Computed values

compound	symmetry	method	refractive index at 589 nm (across c)	refractive index at 589 nm (along c)
Cs2MnH6	P63mc, hexagonal	r2SCAN shifted to the HSE06 gap	1.81	1.79